DFT results

Calculations on wurtzite-structure ZnO with 50% of its cation sites occupied by Mg ((0001) film, equibiaxial strain -3%, one SQS realization, cell contents Zn24Mg24O48) with r²SCAN+rVV10 yield an effective coordination number (ECN) of Zn of 4.0, an average length of bonds to Zn of 1.955 Å, an effective coordination number (ECN) of Mg of 4.0, an average length of bonds to Mg of 1.941 Å, an effective coordination number (ECN) of O of 4.0 and an average length of bonds to O of 1.948 Å.
Calculations on ZnO in the B4 (wurtzite) structure ((0001) thin film under 0% biaxial strain) with r²SCAN+rVV10 yield an effective coordination number (ECN) of Zn of 4.0, an average length of bonds to Zn of 1.967 Å, an effective coordination number (ECN) of O of 4.0 and an average length of bonds to O of 1.967 Å.
With r²SCAN+rVV10, we obtain for cubic zinc-blende ZnO with 16.7% of the cations substituted by Li and 16.7% by B (fully relaxed Zn32Li8B8O48 supercell, one special quasi-random structure) an effective coordination number (ECN) of Zn of 3.9, an average length of bonds to Zn of 1.956 Å, an effective coordination number (ECN) of B of 3.2, an average length of bonds to B of 1.417 Å, an effective coordination number (ECN) of Li of 3.3 and an average length of bonds to Li of 1.897 Å.
Calculations on ZnO (wurtzite), Na content 25% and Ga content 25% of cation sites (fully relaxed Zn24Na12Ga12O48 supercell, one special quasi-random structure) with r²SCAN+rVV10 yield an effective coordination number (ECN) of Zn of 3.8, an average length of bonds to Zn of 1.963 Å, an effective coordination number (ECN) of Na of 4.0, an average length of bonds to Na of 2.204 Å, an effective coordination number (ECN) of Ga of 3.7 and an average length of bonds to Ga of 1.853 Å.